Computed values

CrAsS4, isolated sheet, both in-plane lattice constants changed by +0.75% by PBE (remark: not the ground state) -> electron affinity χ 5.33 eV
zinc-blende GaAs, under 3 GPa by MS2 -> hole conductivity effective mass (directional harmonic mean) 0.142 m0 [lab value: GaAs (F-43m) at ambient pressure: hole mass = 0.45 m_e (valence band mass)]
TaNbC in P2/m, no. 10 by PBE (remark: doubtful: it includes the strain energy of another functional's geometry) -> formation energy per atom -0.60 eV atom⁻¹
antifluorite Mg2Pb, under 1.5 GPa by r2SCAN -> melting temperature 854.9 K [lab value: Mg2Pb (cubic, Fm-3m) at ambient pressure: melting point = 550 °C]
CrTaNbC3 in P3m1, no. 156 by PBE (remark: doubtful: it includes the strain energy of another functional's geometry) -> formation energy per atom -0.35 eV atom⁻¹
Ga3SbS4 in I4/mmm, no. 139, under biaxial strain of -4.5% in the (001) plane, other dimensions fixed by PBEsol -> theoretical energy band gap 0.00 eV
stannite Cu2CdSnSe4 by HSE06 -> theoretical minimum direct band gap 0.583 eV [lab value: band gap = 0.9 eV (stannite, 298 K)]
TaVSi4 in P2, no. 3, +1% equibiaxial strain in (100) by PET-OMAD-S (machine-learned potential) -> volume per atom 13.7 A^3/atom
Sc3InN4 in C2/m, no. 12, +1.5% uniaxial strain parallel to [001] by PBE -> hole conductivity effective mass (directional harmonic mean) 0.485 m0, E_strained − E_unstrained 2.771 meV atom⁻¹, axial stress under uniaxial loading (tensile positive) 4.978 GPa
Zr7NbC4 in R3m, no. 160 by SevenNet-l3i5 (machine-learned potential) -> lowest zone-centre optic mode frequency (negative when imaginary) 137.5 cm^-1
Ca2TiSnO6 in P4/mmm by LDA (remark: doubtful) -> electron effective mass m* 1.63 m0
Sc2AlN3 in P-3m1, no. 164, -1% uniaxial strain parallel to [11-20] by WC -> theoretical minimum direct band gap 1.170 eV